{"compound": "O8S2SnZn", "space_group": "R-3, No. 148", "method": "r²SCAN", "r2SCAN gap without the coupling [eV]": 4.58}
{"compound": "C5H6OS", "space_group": "P21/c, No. 14", "method": "HSE06", "calculated band gap [eV]": 4.55}
{"compound": "Bi2S2Te", "space_group": "R3m, No. 160", "method": "r2SCAN+rVV10", "elastic constant (C11) [GPa]": 88.8, "elastic constant (C12) [GPa]": 24.6, "elastic constant (C13) [GPa]": 19.4, "elastic constant (C33) [GPa]": 36.1, "elastic constant (C44) [GPa]": 16.8, "elastic constant (C14) [GPa]": -8.4}
{"compound": "NaYAs2O7", "space_group": "C2", "method": "r²SCAN", "nearest neighbours (As–O) [Å]": 1.66, "nearest neighbours (Y–O) [Å]": 2.21, "nearest neighbours (Na–O) [Å]": 2.34}
{"compound": "Ca8InRh2", "space_group": "C2, No. 5", "method": "r²SCAN", "formation energy [eV per atom]": -0.28}
{"compound": "Cu2NiO24P6Ti3", "space_group": "P1, No. 1", "method": "r2SCAN+U shifted to the HSE06 gap", "refractive index at long wavelengths": 1.83, "electronic permittivity": 3.35, "refractive index at 589 nm": 1.89, "birefringence at long wavelengths": 0.102, "birefringence at 589 nm": 0.137, "onset of direct absorption at 1 per μm [eV]": 2.68}
{"compound": "Ag2AlZn", "space_group": "Imm2, No. 44", "method": "r²SCAN", "width of hyperbolic range [eV]": 0.00, "mean interband ε2 from 800 to 2500 nm": 22}
{"compound": "V4W4Mo", "space_group": "I4/mmm", "method": "r²SCAN", "volume [Å³ per atom]": 14.7}
{"compound": "Cu4Ti2Zn", "space_group": "Immm, No. 71", "method": "r²SCAN", "mean Bader charge (Ti) [e]": 1.04, "mean Bader charge (Cu) [e]": -0.33, "mean Bader charge (Zn) [e]": -0.75}
{"compound": "GaSiSe3", "space_group": "P-31m", "method": "r2SCAN+rVV10 shifted to the HSE06 gap", "refractive index at 589 nm (across c)": 3.68, "refractive index at 589 nm (along c)": 3.02}
{"compound": "Al2Cl8In", "space_group": "C2/m, No. 12", "method": "r2SCAN+rVV10", "mean Bader basin volume (In) [Å³]": 20.2, "mean Bader basin volume (Al) [Å³]": 4.6, "mean Bader basin volume (Cl) [Å³]": 33.8}
{"compound": "LaAg2F11", "space_group": "Ibam", "method": "r2SCAN + spin-orbit coupling", "valence spin splitting [meV]": 0.00, "valence spin splitting coefficient α [eV Å]": 0.00, "conduction spin splitting [meV]": 0.00, "conduction spin splitting coefficient α [eV Å]": 0.00}
{"compound": "Ca4SnTl3", "space_group": "P4/mmm, No. 123", "method": "r²SCAN", "mean Bader charge (Ca) [e]": 1.33, "mean Bader charge (Tl) [e]": -1.29, "mean Bader charge (Sn) [e]": -1.45}
{"compound": "C24H38Si2", "space_group": "P-1, No. 2", "method": "HSE06", "calculated least direct gap [eV]": 3.65, "calculated band gap with spin-orbit coupling [eV]": 3.65}
{"compound": "Al13Zn3", "space_group": "Amm2, No. 38", "method": "r²SCAN", "remark": "metallic, and in good metals electrons carry most of the heat", "bulk over shear modulus": 2.25, "longitudinal sound speed [km/s]": 6.33, "transverse sound speed [km/s]": 3.34, "mean sound speed [km/s]": 3.74, "Debye temperature [K]": 444, "minimum lattice thermal conductivity [W/(m K)]": 1.2}
{"compound": "ILaLi2O6", "space_group": "R-3, No. 148", "method": "r²SCAN", "formation energy [eV per atom]": -1.89}
{"compound": "SrY2Se4", "space_group": "Pnma", "method": "r2SCAN+rVV10", "bulk over shear modulus": 1.94, "longitudinal sound speed [km/s]": 4.36, "transverse sound speed [km/s]": 2.41, "mean sound speed [km/s]": 2.68, "Debye temperature [K]": 265, "minimum lattice thermal conductivity [W/(m K)]": 0.56}
{"compound": "InLa6Pd2", "space_group": "Immm, No. 71", "method": "r²SCAN", "plasma frequency [eV]": 2.08, "rms Fermi velocity [×10⁵ m/s]": 2.52, "resistivity times mean free path [×10⁻¹⁶ Ω m²]": 30.6, "lowest plasma frequency [eV]": 2.02, "highest plasma frequency [eV]": 2.18, "resistivity times mean free path along best axis [×10⁻¹⁶ Ω m²]": 29.3}
{"compound": "Sc3Ga5O12", "space_group": "Ia-3d", "method": "r²SCAN", "shear modulus [GPa]": 86.2, "Young's modulus [GPa]": 223, "Poisson ratio": 0.30, "density [g/cm³]": 5.26, "hydrostatic bulk modulus [GPa]": 181, "universal anisotropy index": 0.07}
{"compound": "Pr2Pd2Cd", "space_group": "P4/mbm", "method": "r²SCAN", "interband ε2 (0.5 eV)": 67, "interband ε2 (0.75 eV)": 53, "interband ε2 (1 eV)": 44, "interband ε2 (1.25 eV)": 27, "interband ε2 (1.5 eV)": 18, "interband ε2 (2 eV)": 13}
{"compound": "Gd5Pb3", "space_group": "P63/mcm, No. 193", "method": "r²SCAN", "volume [Å³ per atom]": 30.6}
{"compound": "V4Al5", "space_group": "I4/mmm", "method": "r²SCAN", "colour CIELAB (L*)": 79, "colour CIELAB (a*)": -2, "colour CIELAB (b*)": 0.00, "colour CIELAB (C*)": 2}
{"compound": "Ni2PdTe2", "space_group": "C2/c", "method": "r²SCAN", "mean Bader basin volume (Ni) [Å³]": 12.9, "mean Bader basin volume (Pd) [Å³]": 16.6, "mean Bader basin volume (Te) [Å³]": 23.6}
{"compound": "SrCaCu(PO4)2", "space_group": "P-1", "method": "r2SCAN+U", "volume [Å³ per atom]": 12.5}
{"compound": "Al2Pd2Sr", "space_group": "P4/nmm, No. 129", "method": "r²SCAN", "interband ε2 (0.5 eV)": 104, "interband ε2 (0.75 eV)": 60, "interband ε2 (1 eV)": 36, "interband ε2 (1.25 eV)": 25, "interband ε2 (1.5 eV)": 17, "interband ε2 (2 eV)": 11}
{"compound": "CrF6MnSb", "space_group": "C2/c, No. 15", "method": "r2SCAN+U", "formation energy [eV per atom]": -2.40}
{"compound": "IrRh2S6", "space_group": "C2/m, No. 12", "method": "r²SCAN", "electrons per atom (filled shells, Rh 4d)": 7.8, "band centre from the Fermi level (filled shells, Rh 4d) [eV]": -3.42, "electrons per atom (filled shells, Ir 5d)": 7.5, "band centre from the Fermi level (filled shells, Ir 5d) [eV]": -4.28, "electrons per atom (filled shells, S 3p)": 4.3, "band centre from the Fermi level (filled shells, S 3p) [eV]": -4.75}
{"compound": "La3Cu2Te7", "space_group": "Ama2", "method": "r2SCAN+rVV10", "formation energy [eV per atom]": -1.20}
{"compound": "C10H16N6S", "space_group": "P-1, No. 2", "method": "r2SCAN+rVV10", "formation energy [eV per atom]": -0.03}
{"compound": "AlAuCu2Se4", "space_group": "I-42m, No. 121", "method": "HSE06", "calculated band gap [eV]": 0.00}
{"compound": "NiRu4V3", "space_group": "I4/mmm, No. 139", "method": "r²SCAN", "interband ε2 (3 eV)": 33, "interband ε2 (5 eV)": 11}
{"compound": "F6K2MoTl", "space_group": "P21/c, No. 14", "method": "r2SCAN+U shifted to the HSE06 gap", "onset of direct absorption at 1 per μm [eV]": 4.01, "calculated onset above band gap [eV]": 0.30, "onset of direct absorption at 10 per μm [eV]": 5.73, "direct absorption at 589 nm [per μm]": 0.00, "efficiency of an ideal solar cell 0.5 μm thick by direct absorption [%]": 0.0}